DFT results

C16H14BrNO2S2 (P-1) | r2SCAN+rVV10 | calculated least direct gap: 2.20 eV
EuSeO3 (Pnma) | HSE | calculated least direct gap: 1.79 eV
Ga2HfF6 (P-3m1) | HSE | calculated least direct gap: 3.61 eV | calculated band gap with spin-orbit coupling: 2.55 eV | calculated least direct gap with spin-orbit coupling: 3.56 eV
Rb2BiF7 (C2/c) | HSE | calculated least direct gap: 4.31 eV | calculated band gap with spin-orbit coupling: 4.35 eV | calculated least direct gap with spin-orbit coupling: 4.35 eV
perovskite sodium uranate(V) | HSE | calculated least direct gap: 3.78 eV
K2CrCl5·H2O (Pnma) | HSE | calculated least direct gap: 4.30 eV
NaLiBe2F6 (C2/c) | r²SCAN | calculated least direct gap: 8.54 eV
Rb2TiTeSe2 (C2/m) | r2SCAN+rVV10 | calculated least direct gap: 1.12 eV | calculated band gap with spin-orbit coupling: 1.02 eV
sodium triniobate (Ibam) | HSE | calculated least direct gap: 3.85 eV | calculated band gap with spin-orbit coupling: 3.79 eV
alpha-vanadyl sulfate (P4/n) | GW (G₀W₀@r2SCAN) | calculated least direct gap: 3.62 eV | calculated band gap with spin-orbit coupling: 3.55 eV | distance between the two spins' valence tops: 2.29 eV | distance between the two spins' conduction bottoms: 0.61 eV | quasiparticle weight at valence top: 0.74 | quasiparticle weight at conduction bottom: 0.75
Tl2U3HfO12 (R-3m) | HSE | calculated least direct gap: 3.75 eV | calculated band gap with spin-orbit coupling: 3.10 eV | calculated least direct gap with spin-orbit coupling: 3.21 eV
AlSeCl7 (P1) | HSE | calculated least direct gap: 4.11 eV | calculated band gap with spin-orbit coupling: 4.04 eV
Zr2I3Br3 (P-62m) | HSE | calculated least direct gap: 1.10 eV | calculated band gap with spin-orbit coupling: 0.84 eV | calculated least direct gap with spin-orbit coupling: 1.08 eV
SrSn2I6 (C2/m) | HSE | calculated least direct gap: 2.88 eV | calculated band gap with spin-orbit coupling: 2.67 eV | calculated least direct gap with spin-orbit coupling: 2.71 eV
AgOs(PO4)2 (C2/m) | HSE | calculated least direct gap: 1.61 eV
K2HoScS4 (P2/m) | HSE (remark: 4f levels left out) | calculated least direct gap: 2.98 eV